Q: What does r2SCAN+rVV10 give for monoclinic Cu₃(SeO₃)₂F₂ (space group C2/m, No. 12)?
A: The constant-volume specific heat (Cv, 298 K) is 0.527 J/g·K.

Q: What does r²SCAN give for KCaBe2(BO3)2F (space group P-31c)?
A: The constant-volume specific heat (Cv, 298 K) is 0.861 J/g·K.

Q: What does r²SCAN give for orthorhombic BaCuTe₂O₇ (space group Ama2, No. 40)?
A: The constant-volume specific heat (Cv, 298 K) is 0.374 J/g·K.

Task: estimate the r2SCAN+rVV10 result for rhombohedral CaLaPS (space group R3m, No. 160).
Answer: constant-volume specific heat (Cv, 298 K) 0.384 J/g·K

Q: What does r2SCAN+rVV10 give for TaO2I (space group Cmcm)?
A: The constant-volume specific heat (Cv, 298 K) is 0.240 J/g·K.

Task: estimate the r2SCAN+rVV10 result for rhombohedral ReCl₃ (trirhenium nonachloride) (space group R-3m, No. 166).
Answer: constant-volume specific heat (Cv, 298 K) 0.309 J/g·K

Task: estimate the r2SCAN+U result for orthorhombic Na₂Co(HPO₃)₂ (space group P2₁2₁2₁, No. 19).
Answer: constant-volume specific heat (Cv, 298 K) 0.779 J/g·K

Q: What does r²SCAN give for monoclinic Y₃ONSe₂ (space group C2/m, No. 12)?
A: The constant-volume specific heat (Cv, 298 K) is 0.336 J/g·K.

Task: estimate the r2SCAN+U result for monoclinic BaMn(PO₄)₂ (space group C2/m, No. 12).
Answer: constant-volume specific heat (Cv, 298 K) 0.513 J/g·K

Task: estimate the r²SCAN result for rhombohedral LiTi₂(PO₄)₃ (LTP) (space group R-3c, No. 167).
Answer: constant-volume specific heat (Cv, 298 K) 0.754 J/g·K

Q: What does r²SCAN give for hexagonal LiSrPO₄ (lithium strontium orthophosphate) (space group P6₁, No. 169)?
A: The constant-volume specific heat (Cv, 298 K) is 0.625 J/g·K.

Task: estimate the r2SCAN+rVV10 result for Ag3SbSe2S2 (space group C2).
Answer: constant-volume specific heat (Cv, 298 K) 0.284 J/g·K

Q: What does r²SCAN give for rhombohedral TlBe₂(BO₃)F₂ (space group R32, No. 155)?
A: The constant-volume specific heat (Cv, 298 K) is 0.441 J/g·K.

Q: What does r²SCAN give for tetragonal Li₂CaSiO₄ (lithium calcium orthosilicate) (space group I-42m, No. 121)?
A: The constant-volume specific heat (Cv, 298 K) is 0.936 J/g·K.

Task: estimate the r2SCAN+U result for rhombohedral magnesium nickel manganese oxide Mg₃Ni₃MnO₈ (space group R-3m, No. 166).
Answer: constant-volume specific heat (Cv, 298 K) 0.649 J/g·K

Q: What does r2SCAN+U give for ScMoO4 (space group Pbcn)?
A: The constant-volume specific heat (Cv, 298 K) is 0.551 J/g·K.

Task: estimate the r²SCAN result for monoclinic KTeOF₃ (space group P2₁, No. 4).
Answer: constant-volume specific heat (Cv, 298 K) 0.534 J/g·K

Q: What does r2SCAN+rVV10 give for Sr2GeSe4 (space group Ama2)?
A: The constant-volume specific heat (Cv, 298 K) is 0.296 J/g·K.

Task: estimate the r2SCAN+rVV10 result for orthorhombic strontium cadmium arsenide Sr₂CdAs₂ (space group Cmc2₁, No. 36).
Answer: constant-volume specific heat (Cv, 298 K) 0.276 J/g·K

Task: estimate the r²SCAN result for Ca10(PO4)6S (space group P-3).
Answer: constant-volume specific heat (Cv, 298 K) 0.711 J/g·K

Q: What does r²SCAN give for tetragonal Sr₃Al₂O₆ (tristrontium aluminate) (space group I4/mmm, No. 139)?
A: The constant-volume specific heat (Cv, 298 K) is 0.518 J/g·K.

Task: estimate the r2SCAN+rVV10 result for Ba3GeS5 (space group Pnma).
Answer: constant-volume specific heat (Cv, 298 K) 0.323 J/g·K

Q: What does r2SCAN+U give for tetragonal CrOF₃ (chromium oxytrifluoride) (space group P4₁, No. 76)?
A: The constant-volume specific heat (Cv, 298 K) is 0.762 J/g·K.

Q: What does r²SCAN give for trigonal Li₃LaBi₂ intermetallic (space group P-3m1, No. 164)?
A: The constant-volume specific heat (Cv, 298 K) is 0.239 J/g·K.